DFT results

Compound  System  Theory  Shortest C–Ru bond length between adsorbate and surface [angstrom]  Longest C–H bond in the adsorbed species [angstrom]
CH3 adsorbed on Ru(0001) precovered with 2.9 tmm per nm²  1.02 nm² cell, tmm: trimethylenemethane  rev-vdW-DF2  2.25  1.12